Computed values

[PET-OMAD-S (machine-learned potential)] CuAu-ordered Ga₀.₅Al₀.₅N (space group P4̄m2), +3.38% shear, axes [100] and [001]: strain energy per atom = 5.780 meV per atom, shear stress = 5.004 GPa
[EAM (force field)] Au₅Ta (space group C2/m), ε_biax = -1.5% in the (001) plane (remark: doubtful: it relaxed to a cell whose proportions differ from the given one's by over 8%): strain energy per atom = 4.707 meV per atom, avg. in-plane stress (+ = tension) = -2.851 GPa
[rVV10] Mo₃WSe₄Te₄ (space group P3m1), +2.25% shear, axes [11̄00] and [112̄0]: strain energy per atom = 1.984 meV per atom, shear stress = 1.183 GPa
[PBEsol] ordered In₀.₅Ga₀.₅N (space group R3m), ε_biax = +2% in the (0001) plane: strain energy per atom = 9.359 meV per atom, avg. in-plane stress (+ = tension) = 5.883 GPa
[PET-OMat-S (machine-learned potential)] LiScC (space group F-43m), +2% uniaxial strain along [111], other dimensions held: strain energy per atom = 2.431 meV per atom, uniaxial stress σ (positive in tension) = 3.066 GPa
[r2SCAN] alpha-TeO2 (space group P41212), +2.4% uniaxial strain along [100], other dimensions held: strain energy per atom = 1.387 meV per atom, uniaxial stress σ (positive in tension) = 1.219 GPa
[LDA] Ga₂Ag₂S₃Te (space group C2), (001) plane strained biaxially by +3%, remaining dimensions unchanged: strain energy per atom = 17.59 meV per atom, avg. in-plane stress (+ = tension) = 3.946 GPa
[PET-MAD-S 1.6 (machine-learned potential)] wurtzite GaP (space group P6₃mc), ε_biax = -0.75% in the (112̄0) plane: strain energy per atom = 1.225 meV per atom, avg. in-plane stress (+ = tension) = -1.320 GPa